Computed values

## TcNi in P4/mmm
AM05 results
ρλ along the c-axis: 4.780 10⁻¹⁶ Ω m²

## B8 Sc3 Y1 in P6/mmm
DFT-r2SCAN results
near-Fermi-level density of states (DOS, window half-width ≈ 0.4 eV): 0.282 states/eV per atom
formation energy referenced to the P6/mmm phases of ScB<sub>2</sub> and YB<sub>2</sub>: 23.69 meV/atom